Computed values

Calculations on Ba3B2N4 in P212121 with HSE06 yield a ΔEf of -1.07 eV atom⁻¹. With r²SCAN+U, we obtain for GdCu6O8Cl in Fm-3m a ΔEf of -1.25 eV atom⁻¹. Calculations on AlTaO4 in Pbcn (temperature: 300, mass of: Ta, mass: 27.0) with Boltzmann equation in r²SCAN, with Ta's mass set to 27 yield a wave-like tunneling fraction of the lattice thermal conductivity at 300 K from the Boltzmann transport equation in r2SCAN with the mass of one element altered of 6.78 %, a four-phonon scattering fraction for heat-carrying modes at 300 K from the Boltzmann transport equation with r2SCAN and an altered atomic mass for one element of 3.2 %, a phonon mean free path at 50% cumulative lattice thermal conductivity at 300 K (BTE, r2SCAN, one element's mass changed) of 33.5 nm, a κL along a at 300 K (BTE, r2SCAN, one element's mass modified) of 16.66 W/mK, a κL along b at 300 K (r2SCAN, phonon BTE, modified mass for one element) of 12.77 W/mK and a c-axis lattice thermal conductivity at 300 K from the Boltzmann transport equation in r2SCAN with the atomic mass of one element altered of 19.28 W/mK. Calculations on Hf4ZnC2N in P63/mmc with r2SCAN yield a volume per atom of 14.1 Å^3/atom.